* Mo2CoGa3 in P4132, (311) face, slab: large: r2SCAN adsorption energy of C by r2SCAN 1.45 eV, adsorption energy of O by r2SCAN -1.05 eV, adsorption energy of C less that of O by r2SCAN 2.50 eV
* Pd4In3Al in R3, (10-11) face, slab: large: r2SCAN adsorption energy of C by r2SCAN 3.94 eV, adsorption energy of CH3 by r2SCAN 0.99 eV, adsorption energy of C less that of CH3 by r2SCAN 2.95 eV